compound	symmetry	functional	m_e* [m_0]
Sr4AlSbO8	#12	DFT-PBE	0.48